PBEsol gives Zn$_2$Zr$_3$Sc$_2$ (11-20) [R3m, No. 160] (d$_{slab}$ = 11.9 Å) a surface energy of 1.59 J/m².
HSE06 gives the (101) surface of Hf2AgZn2 [P4/mbm] (10.2 Å film) (remark: doubtful: it includes the strain energy of another functional's geometry) a surface energy of 1.86 J/m².
r2SCAN gives lead(IV) oxide (001) [Pnma, No. 62] (d$_{slab}$ = 11.3 Å) a surface energy of 1.27 J/m².
r2SCAN predicts that the (110) surface of half-Heusler ZrPdGe [F-43m] (6.5 Å film) (remark: doubtful) has a surface energy of 2.03 J/m².
HISS predicts that gadolinium monosilicide (010) [Pnma, No. 62] (d$_{slab}$ = 3.8 Å) (remark: doubtful: it includes the strain energy of another functional's geometry) has a surface energy of 1.25 J/m².
r2SCAN+D4 predicts that potassium difluorodioxoiodate (100) [Pca2$_1$, No. 29] (d$_{slab}$ = 4.1 Å) has a surface energy of 0.25 J/m².
r2SCAN+rVV10 predicts that the (100) surface of MnAl3 [P42/mnm] (6.2 Å film) (remark: doubtful: it includes the strain energy of another functional's geometry) has a surface energy of 1.72 J/m².
HSE06 predicts that the (101) surface of Ag9Cu [P4/mmm] (11.3 Å film) (remark: doubtful: it includes the strain energy of another functional's geometry) has a surface energy of 0.95 J/m².
rVV10 gives CoPuC$_2$ (010) [Amm2, No. 38] (d$_{slab}$ = 9.0 Å) (remark: doubtful) a surface energy of 2.29 J/m².
HSE06 predicts that CoIrTa$_4$ (101) [P4/mcc, No. 124] (d$_{slab}$ = 7.8 Å) (remark: doubtful: it includes the strain energy of another functional's geometry) has a surface energy of 2.86 J/m².
PET-MAD-S 1.6 (machine-learned potential) gives Au$_2$Ta$_3$ (001) [I4/mmm, No. 139] (d$_{slab}$ = 7.6 Å) a surface energy of 1.57 J/m².
r2SCAN gives InCu$_2$Mg (110) [Fm-3m, No. 225] (d$_{slab}$ = 4.4 Å) a surface energy of 0.89 J/m².